InGa3N3As (space group P3m1) | PET-OMat-S (machine-learned potential) | shear modulus (VRH average): 52.70 GPa | aggregate Young's modulus Y (VRH): 135.9 GPa | C11: 169.7 GPa | C12: 72.91 GPa | C13: 66.73 GPa | C33: 218.0 GPa
rock-salt InN | GGA-PBEsol | shear modulus (VRH average): 105.8 GPa | aggregate Young's modulus Y (VRH): 265.8 GPa | energy difference ΔE with respect to the wurtzite phase: 167.8 meV/atom | Poisson's ratio (Hill): 0.256 | aggregate compressional wave velocity VP: 6.140 km s⁻¹ | polycrystalline transverse sound velocity: 3.516 km s⁻¹